amorphous Ga-Zn oxide (Ga:Zn = 1:1), O atom (bonded to 1 Ga and 2 Zn; 1.64 Å from the defect) at interstitial H (charge -1; as a hydroxyl; nearest metals Zn at 2.3 Å, Zn at 2.5 Å, Zn at 2.6 Å, Zn at 2.6 Å and Ga at 2.8 Å) by r2SCAN (remark: such values missed their lab check; a learned potential made the glass; metals trap two of the electrons) -> ¹⁷O NMR quadrupolar coupling parameter C_Q 3.48 MHz, asymmetry parameter η of the electric field gradient tensor 0.28
amorphous In-Ga-Zn oxide (In:Ga:Zn = 1:4:1), O atom (bonded to 2 In and 1 Ga; to 1 In and 2 Ga without the defect; 1.65 Å from the defect) at an O vacancy holding one H (charge +1; as H on metal; the missing O was bonded to 1 In and 2 Ga; nearest metals Ga at 2.0 Å, In at 2.1 Å, Ga at 2.2 Å, Ga at 3.1 Å and In at 3.6 Å) by LAK on r2SCAN geometries (remark: such values missed their lab check; a learned potential made the glass) -> ¹⁷O NMR quadrupolar coupling parameter C_Q 4.99 MHz